Simulation summary

monoclinic SO<sub>6</sub>I<sub>2</sub> in C2/c by optB88-vdW => theoretical band gap 1.85 eV
trigonal Ga<sub>2</sub>PSb in P3m1, lattice parameters set to Al<sub>2</sub>PSb values by DFT (PBE) => density of states within about 0.2 eV of the Fermi level 0.057 states/eV per atom
tetragonal Zn<sub>4</sub>GeSiO<sub>8</sub> in I-4, [110] axis strained uniaxially by -1% by HSE03 => theoretical band gap 3.83 eV
CsCl-type ZrRu, (001)-plane biaxial strain: +2.4%, cell clamped out of plane by DFT (PBEsol) => density of states within about 0.2 eV of the Fermi level 0.331 states/eV per atom, mean Fermi velocity 6.272 10⁵ m/s, energy relative to the unstrained cell 27.21 meV/atom, mean in-plane stress, positive in tension 10.29 GPa
beta-Si3N4 in P63/m, +1% uniaxial strain along [0001] by PBE0@PBE => theoretical band gap 6.20 eV [measured: unstrained Si3N4 (amorphous): band gap = 5.0 eV (298 K)]
cubic gold in Fm-3m by r2SCAN meta-GGA => density of states within about 0.2 eV of the Fermi level 0.272 states/eV per atom, mean Fermi velocity 14.16 10⁵ m/s, shear modulus (Hill average) 18.34 GPa, Young's modulus (Hill average) 52.93 GPa, elastic constant C11 169.2 GPa, elastic constant C12 147.4 GPa [measured: shear modulus = 28.5 GPa (polycrystal, hard-drawn), Young's modulus = 81 GPa (fcc, 293 K), C11 = 191 GPa (fcc), C12 = 157 GPa (fcc, single crystal, 298 K)]
CdO in Fm-3m by DFT (PBE) => bulk modulus 128 GPa [measured: bulk modulus = 148 GPa (monteponite, 298 K, isothermal, K' fixed at 4)]
orthorhombic thallium monochloride in Cmcm by PET-MAD-S 1.6 (machine-learned potential) => elastic Debye temperature 111.1 K [measured: TlCl (Pm-3m): Debye temperature = 125 K]
KEuHfWO6 in F-43m, at 4.5 GPa by DFT (PBEsol) (remark: doubtful) => density of states within about 0.2 eV of the Fermi level 0.292 states/eV per atom, spin polarisation near the Fermi level 30.02 %
orthorhombic Ta<sub>3</sub>NbC<sub>4</sub> in Cmmm by DFT-LDA => density of states within about 0.4 eV of the Fermi level 0.321 states/eV per atom
CrN in I4/mmm by DFT (PBEsol) (remark: doubtful) => density of states within about 0.4 eV of the Fermi level 0.652 states/eV per atom
cubic RbO in F-43m by rSCAN (remark: doubtful: it includes the strain energy of another functional's geometry) => energy relative to the P-62m structure 845.0 meV/atom
orthorhombic NbHfSiGe in Pmmm by DFT (PBEsol) => theoretical band gap 0.00 eV
SnCdSeTe, atomically thin sheet, lattice parameters set to SnGeSeTe values by rev-vdW-DF2 (remark: doubtful) => work function 4.81 eV
cubic PtTi in Pm-3m, lattice parameters set to NiTi values by DFT (PBEsol) => mean distance to the nearest neighbour 2.570 Å, mean distance from the Pt site to its 8 nearest neighbours 2.570 Å
SnHgBi<sub>4</sub>Te<sub>8</sub>, atomically thin sheet by r2SCAN meta-GGA (remark: doubtful) => ionization potential 5.44 eV